Relaxed structures from a DFT study of P on Bi's site in BiSbTe3 (P2/m)

They can include metastable forms and reference structures, such as a clean host or a free molecule. Learned potentials proposed many of the starting structures, and made any amorphous part.

A periodic cell (Bi9PSb10Te30), relaxed in r2SCAN+rVV10 with forces of up to 0.30 eV/Å left:
50
Lattice="-7.5259 8.6777 0.0044 5.0161 4.3389 10.3884 2.5098 8.6777 -10.3928" pbc="T T T"
Sb 1.294 10.784 -8.475
Bi -2.451 13.076 -8.403
Te -3.639 15.465 -6.807
Te 0.101 8.657 -6.716
Te 0.137 12.973 -6.726
Te -1.213 6.503 -3.756
Te -1.207 10.855 -3.75
Te 2.425 8.674 -3.683
Te 2.463 12.976 -3.7
Te -5.091 13.054 -3.685
Te -1.219 15.148 -3.72
Sb 1.236 6.501 -1.986
Bi -2.491 8.673 -2.038
Sb -6.321 10.828 -2.045
Sb 1.238 10.831 -1.995
Bi 5.08 12.994 -1.971
Sb 1.23 15.151 -2.021
Bi -2.49 17.334 -2.017
Bi -2.54 12.954 -1.935
Te -0.013 4.336 -0.001
Te 3.758 6.511 0.019
Te -3.811 6.572 0.01
Te -7.441 8.665 0.022
Te -0.002 8.679 0.01
Te 3.76 10.847 0.032
Te 0.006 13.002 0.016
Te 3.762 15.174 0.03
Te 0.025 17.346 -0.014
Te -3.797 10.788 0.05
Sb -1.296 6.479 1.926
Sb -1.314 10.87 1.92
Sb 6.298 10.907 1.911
Bi 2.539 4.33 1.988
Sb -1.219 15.227 2.019
Bi 2.473 8.683 2.087
Bi 2.471 13.022 2.077
P -5.006 8.695 2.152
Te -2.729 8.669 3.53
Te 1.386 1.9 3.588
Te 1.157 6.475 3.748
Te 5.147 8.699 3.689
Te -2.421 13.015 3.684
Te 1.151 10.833 3.772
Te 1.219 15.247 3.767
Te 3.78 6.519 6.639
Te -0.126 8.666 6.675
Te -3.722 10.84 6.654
Te -0.094 13.031 6.676
Bi 2.478 8.716 8.412
Sb -1.271 10.828 8.382

A periodic cell (Bi19PSb20Te60), relaxed in r2SCAN+rVV10:
100
Lattice="10.0357 4.3389 -10.3972 -2.5098 13.0166 10.3928 12.5419 4.3389 10.384" pbc="T T T"
Te 7.617 4.34 -6.77
Te 11.387 6.266 -6.779
Te 6.34 6.477 -3.757
Te 13.874 6.506 -3.752
Te 9.979 4.337 -3.692
Te 9.993 8.629 -3.728
Bi 4.995 4.273 -1.977
Sb 8.757 6.517 -2.03
Sb 16.293 6.519 -2.039
Bi 12.565 8.681 -2.047
Sb 8.76 10.849 -2.044
Te 7.527 13.008 -0.076
Te 3.731 2.105 -0.034
Te 7.516 4.322 0.002
Te 3.761 6.5 -0.012
Te 11.287 6.51 0.012
Te 7.534 8.681 -0.03
Te 15.061 8.681 -0.024
Te 11.284 10.853 -0.018
Sb 21.345 10.787 1.849
Bi 2.54 4.283 1.943
Bi 10.059 13.065 1.93
Sb 13.741 15.162 1.863
Sb 6.305 15.257 1.869
Bi 10.011 4.323 2.036
Sb 6.288 6.522 1.979
Sb 13.806 6.497 1.968
Bi 2.499 8.66 2.031
Bi 10.016 8.691 2.026
Bi 17.54 8.671 2.013
Sb 13.81 10.837 1.978
Sb 6.294 10.872 1.987
Bi 17.558 13.036 2.041
P 10.032 17.356 2.308
Te 5.086 4.345 3.642
Te 12.602 13.026 3.63
Te 8.877 15.427 3.612
Te 12.311 17.356 3.554
Te 1.201 6.449 3.727
Te 8.709 6.518 3.746
Te 16.249 6.506 3.738
Te 5.096 8.693 3.677
Te 12.611 8.686 3.672
Te 8.725 10.913 3.721
Te 16.24 10.852 3.739
Te 20.178 12.976 3.651
Te 5.138 13.057 3.655
Te 16.176 15.201 3.719
Te 3.821 6.515 6.635
Te 11.349 6.507 6.604
Te 3.837 10.833 6.603
Te 11.355 10.857 6.612
Te 3.843 15.198 6.61
Te 11.363 15.186 6.647
Te 18.878 15.167 6.582
Te 7.478 4.335 6.695
Te -0.055 8.662 6.665
Te 7.463 8.68 6.667
Te 14.993 8.68 6.666
Te 7.488 13.047 6.666
Te 14.983 13.014 6.678
Te 14.944 17.345 6.657
Sb 6.246 6.488 8.315
Sb 13.784 6.523 8.322
Bi 10.044 8.691 8.337
Sb -1.272 10.839 8.32
Bi 2.529 13.02 8.298
Bi 17.586 13.002 8.321
Bi 17.56 17.343 8.3
Bi 10.13 4.344 8.411
Bi 2.487 8.753 8.412
Sb 6.266 10.856 8.36
Sb 13.782 10.853 8.36
Bi 10.053 13.023 8.36
Sb 6.265 15.188 8.367
Sb 13.785 15.177 8.4
Bi 10.049 17.352 8.382
Te 12.549 8.67 10.344
Te 8.803 6.52 10.398
Te 5.026 8.707 10.387
Te 8.777 10.843 10.371
Te 1.222 10.908 10.355
Te -2.435 13.012 10.362
Te 5.008 13.014 10.352
Te 12.552 13.009 10.377
Te 8.778 15.185 10.387
Te 16.311 15.178 10.371
Te 12.561 17.355 10.393
Te 16.335 19.517 10.383
Sb 3.7 15.206 12.276
Sb 11.303 10.815 12.383
Bi 7.483 13.009 12.423
Sb 11.301 15.174 12.368
Bi 15.068 17.342 12.424
Te 10.095 13.004 14.062
Te 6.141 15.169 14.115
Te 13.734 15.176 14.134
Te 10.101 17.353 14.065
Te 8.832 15.185 16.988
Te 12.478 17.354 17.025

A periodic cell (Bi9PSb10Te30), relaxed in DD-RSH-CAM:
50
Lattice="-7.5259 8.6777 0.0044 5.0161 4.3389 10.3884 2.5098 8.6777 -10.3928" pbc="T T T"
Sb 1.284 10.788 -8.483
Bi -2.443 13.081 -8.4
Te 3.898 10.557 -6.813
Te -3.622 15.492 -6.825
Te 0.11 8.655 -6.737
Te 0.138 12.97 -6.739
Te -1.218 6.503 -3.743
Te 2.419 8.677 -3.673
Te -1.213 10.853 -3.739
Te -5.11 13.038 -3.67
Te 2.457 12.991 -3.678
Te -1.225 15.141 -3.711
Sb -6.325 10.819 -2.061
Sb 1.236 6.501 -1.994
Bi -2.491 8.67 -2.034
Sb 1.235 10.833 -2.005
Bi 5.094 12.994 -1.964
Sb 1.222 15.153 -2.038
Bi -2.488 17.331 -2.022
Bi -2.554 12.942 -1.923
Te -0.016 4.344 0.003
Te 3.752 6.505 0.02
Te -3.806 6.562 0.003
Te -7.443 8.664 0.019
Te -0.001 8.678 0.011
Te -3.79 10.793 0.049
Te 3.772 10.848 0.034
Te 0.004 12.997 0.015
Te 3.764 15.18 0.039
Te 0.029 17.345 -0.015
Sb -1.295 6.475 1.926
Sb -1.318 10.874 1.914
Sb 6.298 10.912 1.904
Bi 2.54 4.327 1.99
Sb -1.223 15.226 2.024
Bi 2.476 8.69 2.088
Bi 2.473 13.021 2.076
P -5.006 8.704 2.193
Te -2.746 8.671 3.51
Te 1.16 6.482 3.734
Te 5.152 8.698 3.677
Te -2.413 13.011 3.669
Te 1.156 10.834 3.765
Te 1.216 15.244 3.757
Te 3.781 6.521 6.652
Te -0.117 8.669 6.697
Te -3.713 10.839 6.662
Te -0.092 13.032 6.679
Bi 2.474 8.721 8.426
Sb -1.269 10.821 8.383

A periodic cell (Bi9PSb10Te30), relaxed in HSE06:
50
Lattice="-7.5259 8.6777 0.0044 5.0161 4.3389 10.3884 2.5098 8.6777 -10.3928" pbc="T T T"
Sb 1.247 10.775 -8.508
Bi -2.441 13.093 -8.415
Te 0.092 8.659 -6.769
Te 3.886 10.593 -6.761
Te 0.129 12.965 -6.779
Te -3.628 15.472 -6.784
Te -1.216 6.505 -3.711
Te -1.208 10.853 -3.709
Te 2.44 12.991 -3.665
Te -1.211 15.174 -3.709
Te 2.434 8.669 -3.65
Te -5.106 13.034 -3.649
Sb -6.333 10.804 -2.138
Sb 1.201 15.146 -2.085
Sb 1.232 6.509 -1.986
Bi -2.47 8.672 -2.025
Sb 1.224 10.842 -2.024
Bi -2.475 17.328 -2.02
Bi -2.559 12.943 -1.885
Bi 5.128 12.993 -1.949
Te -0.02 4.354 0.022
Te -3.783 6.519 -0.046
Te 3.744 6.498 0.015
Te -7.49 8.652 -0.006
Te 0 8.672 0.005
Te -3.752 10.836 0.016
Te 0.004 12.99 0.007
Te 0.029 17.365 -0.022
Te 3.783 10.852 0.052
Te 3.78 15.187 0.059
Sb -1.271 6.443 1.886
Sb -1.332 10.881 1.867
Sb 6.275 10.921 1.855
Bi 2.543 4.325 1.987
Sb -1.226 15.241 2.036
Bi 2.467 8.694 2.094
Bi 2.453 13.011 2.078
P -4.999 8.711 2.37
Te -2.718 8.688 3.537
Te -2.405 13.016 3.63
Te 1.151 6.474 3.702
Te 5.131 8.687 3.66
Te 1.163 10.834 3.743
Te 1.207 15.252 3.727
Te 3.8 6.49 6.65
Te -0.1 8.669 6.718
Te -3.715 10.837 6.688
Te -0.072 13.027 6.693
Sb -1.282 10.797 8.391
Bi 2.471 8.734 8.458

A periodic cell (Bi9PSb10Te30), relaxed in DD-RSH-CAM:
50
Lattice="-7.5259 8.6777 0.0044 5.0161 4.3389 10.3884 2.5098 8.6777 -10.3928" pbc="T T T"
Sb 1.254 10.777 -8.499
Bi -2.448 13.093 -8.399
Te 0.133 12.963 -6.755
Te -3.626 15.47 -6.761
Te 0.096 8.655 -6.743
Te 3.887 10.6 -6.736
Te -1.223 6.502 -3.741
Te 2.429 8.672 -3.675
Te -1.216 10.86 -3.742
Te -5.101 13.041 -3.677
Te 2.451 12.989 -3.692
Te -1.226 15.162 -3.738
Sb -6.336 10.809 -2.145
Sb 1.2 15.145 -2.088
Sb 1.227 6.509 -1.99
Bi -2.472 8.674 -2.039
Sb 1.219 10.844 -2.026
Bi 5.122 12.996 -1.959
Bi -2.479 17.328 -2.03
Bi -2.556 12.944 -1.897
Te -0.015 4.349 0.019
Te -3.793 6.538 -0.035
Te 3.746 6.501 0.016
Te -7.471 8.652 0.001
Te 0.003 8.672 0.003
Te -3.768 10.817 0.025
Te 3.779 10.851 0.048
Te 0.005 12.995 0.003
Te 0.03 17.361 -0.024
Te 3.772 15.187 0.054
Sb -1.267 6.449 1.894
Sb -1.325 10.872 1.876
Sb 6.284 10.914 1.863
Bi 2.535 4.322 2.001
Sb -1.223 15.231 2.036
Bi 2.471 8.692 2.102
Bi 2.457 13.014 2.086
P -4.998 8.714 2.372
Te -2.705 8.688 3.554
Te 1.155 6.474 3.739
Te 5.138 8.687 3.684
Te -2.404 13.008 3.659
Te 1.162 10.833 3.774
Te 1.215 15.255 3.759
Te 3.781 6.499 6.622
Te -0.098 8.67 6.691
Te -3.721 10.841 6.662
Te -0.072 13.027 6.664
Bi 2.473 8.729 8.446
Sb -1.282 10.802 8.386
